* scheelite-type lutetium vanadate (I41/a), vanadium vacancy defect: r2SCAN with HSE06 band edges (remark: further charges may be stable) (−1/−2) defect level above the top of the valence band 2.65 eV, (−1/−2) defect level below the bottom of the conduction band 1.53 eV, (−2/−5) defect level above the top of the valence band 3.02 eV, (−2/−5) defect level below the bottom of the conduction band 1.15 eV
* Mg4TiN4 (P-1), interstitial N: r2SCAN with HSE06 band edges (remark: further charges may be stable) (0/−1) defect level above the top of the valence band 1.93 eV, (0/−1) defect level below the bottom of the conduction band 0.86 eV, (−1/−3) defect level above the top of the valence band 2.76 eV, (−1/−3) defect level below the bottom of the conduction band 0.03 eV
* PbTiO3 (C2/c), interstitial Pb: r2SCAN with HSE06 band edges (remark: further charges may be stable) (+2/+1) defect level above the top of the valence band 2.30 eV, (+2/+1) defect level below the bottom of the conduction band 1.56 eV, (+1/0) defect level above the top of the valence band 2.77 eV, (+1/0) defect level below the bottom of the conduction band 1.08 eV, (0/−2) defect level above the top of the valence band 3.12 eV, (0/−2) defect level below the bottom of the conduction band 0.73 eV
* celestine (strontium sulphate) (Pnma), F on the O site, Wyckoff 4c, x = 0.2, y = 0.25, z = 0.54: r2SCAN with HSE06 band edges (0/−1) defect level above the top of the valence band 3.60 eV, (0/−1) defect level below the bottom of the conduction band 4.50 eV
* wurtzite gallium(III) nitride (P63mc), complex of As on the N site and Li on the Ga site: HSE06 (remark: As_N–Li_Ga(+2) can rearrange into a lower defect; As_N–Li_Ga(+2) has rearranged away from the named sites; As_N–Li_Ga can rearrange into a lower defect) (+2/+1) defect level above the top of the valence band 0.92 eV, (+2/+1) defect level below the bottom of the conduction band 2.28 eV
* Ba3ZnON2 (P4/mmm), La on the Ba site, Wyckoff position 2h (0.5, 0.5, 0.28): DD-RSH-CAM (remark: further charges may be stable) (+1/0) defect level above the top of the valence band 1.77 eV, (+1/0) defect level below the bottom of the conduction band 0.00 eV
* TiSnO4 (Cm), interstitial H atom: HSE06 (remark: further charges may be stable) (+1/0) defect level above the top of the valence band 3.14 eV, (+1/0) defect level below the bottom of the conduction band 0.53 eV
* 2H-WSe2 (P63/mmc), Mo on W's site next to N on Se's site: HSE06 (remark: at or just beyond a band edge in HSE06) (+1/0) defect level above the top of the valence band -0.06 eV, (+1/0) defect level below the bottom of the conduction band 1.51 eV
* Ba2HfTiO6 (P4mm), Hf vacancy defect: HSE06 (remark: further charges may be stable) (+1/−4) defect level above the top of the valence band 1.15 eV, (+1/−4) defect level below the bottom of the conduction band 2.90 eV
* BeSiAsP (I212121), C on the As site: r2SCAN with HSE06 band edges (0/−1) defect level above the top of the valence band 0.07 eV, (0/−1) defect level below the bottom of the conduction band 1.46 eV
* In2AlN3 (Cmc21), Mg on Al's site: HSE06 (remark: further charges may be stable) (0/−1) defect level above the top of the valence band 0.47 eV, (0/−1) defect level below the bottom of the conduction band 1.59 eV
* cubic diamond (carbon), complex of As on a lattice site and Si on a lattice site: HSE06 (+1/−1) defect level above the top of the valence band 4.54 eV, (+1/−1) defect level below the bottom of the conduction band 0.77 eV
* diamond cubic elemental silicon (Fd-3m), complex of As on a lattice site and P on a lattice site: HSE06 (+2/+1) defect level above the top of the valence band 0.48 eV, (+2/+1) defect level below the bottom of the conduction band 0.67 eV, (+1/0) defect level above the top of the valence band 0.73 eV, (+1/0) defect level below the bottom of the conduction band 0.41 eV
* Ca2SiS4 (Pnma), Al on Si's site: r2SCAN with HSE06 band edges (0/−1) defect level above the top of the valence band 0.93 eV, (0/−1) defect level below the bottom of the conduction band 3.33 eV
* LaZn3As3 (Pnma), La vacancy defect: HSE06 (0/−1) defect level above the top of the valence band 0.00 eV, (0/−1) defect level below the bottom of the conduction band 0.44 eV, (−1/−2) defect level above the top of the valence band 0.03 eV, (−1/−2) defect level below the bottom of the conduction band 0.42 eV, (−2/−3) defect level above the top of the valence band 0.06 eV, (−2/−3) defect level below the bottom of the conduction band 0.38 eV
* Pb2(BO3)Br (P321), Be on the B site: r2SCAN with HSE06 band edges (remark: further charges may be stable) (0/−1) defect level above the top of the valence band 0.81 eV, (0/−1) defect level below the bottom of the conduction band 3.48 eV